Task: estimate the PBEsol result for an α-In2Se3-type monolayer of GaInSe2Te (Se-Ga-Te-In-Se from the bottom) (the polar form is the one with its fourfold metal below, in a form that is polar, but stacked as AbBaC, on its own relaxed lattice) (remark: not checked against measurements; rough, as the gap is nearly or fully closed; the gap closes away from the polar form, so it's sensitive to the k-mesh).
Answer: energy difference ΔE with respect to the polar phase -0.48 meV per 5-atom cell